Calculated properties

Task: estimate the r²SCAN ΔSCF on HSE06+D3(BJ) geometries result for an O atom (bonded to 4 Hf at 2.02 to 2.70 Å; 2.3 Å from the defect's centre; 4.7 Å into the amorphous HfO2 from the interface) at an O vacancy (charge 0; 5.1 Å into the amorphous HfO2 from the interface) in a stack of amorphous HfO₂ on single-layer MoS₂ (remark: atoms' shifts narrowly missed their lab check; one small model of the interface).
Answer: XPS binding-energy shift of O 1s from the same atom's defect-free value 0.05 eV

Task: estimate the r2SCAN result for an O atom (bonded to 1 In and 3 Ga; 3.38 Å from the defect) at an O vacancy (charge +2; the missing O was bonded to 3 In and 1 Ga; nearest metals In at 2.0 Å, In at 2.0 Å, Ga at 2.2 Å, In at 2.6 Å and Ga at 3.7 Å) in amorphous In-Ga mixed oxide with a molar In-to-Ga ratio of 3:1 (remark: not checked against measurements; a learned potential made the glass; without the cell's charged background, about 0.2 eV higher per unit of positive charge; with the core hole its sign may differ).
Answer: O 1s XPS binding energy shift (initial-state approximation) referenced to the mean of all O sites in the defect-free film -0.02 eV and initial-state ΔBE(O 1s) vs. the same atom without the defect 0.01 eV

Q: What does PBEsol give for interstitial N at a high-Σ asymmetric grain boundary in bcc Mo (Σ75, (3 -4 0)/(2 -11 10), 52.2°) (MLFF-screened site, rank 104 out of 147 counting from the most stable, areal solute concentration 0.67 atoms/nm²) (remark: not checked against measurements)?
A: The segregation energy relative to the most stable bulk Mo site (negative = bound) is -0.65 eV.

Task: estimate the RPBE on rescaled r²SCAN geometries result for a free-standing 1.05 nm thick (0001) film of VSi₂ (P6₂22, #180) (at 300 K, for charge transport in the [11-20] direction in a slab of 5 atomic planes) (remark: not checked against measurements).
Answer: ballistic conductance normalised to width 4.35 G₀/nm, ballistic electrical conductance divided by cross-section area 0.316 ×10¹⁵ S/m², per-area ballistic conductance ratio (G/A)/(G/A)_bulk 0.759, σ/σ_bulk in the constant relaxation time approximation with τ = τ_bulk 0.766 and G↑/(G↑ + G↓) in the ballistic limit (↑ = majority spin) 40 %